Substitutional Ga on the Si site (next to 4 Sn) in rhombohedral Sn2GeSi5 (space group R3m) (20% Ga-doped) was studied in r²SCAN+SOC, where its density of states within about 0.4 eV of the Fermi level equals 0.159 states/eV per atom.
cubic Co7Ti4Ge6 (space group Im-3m) was studied in GGA-PBE, where its lattice constant a equals 7.658 Å.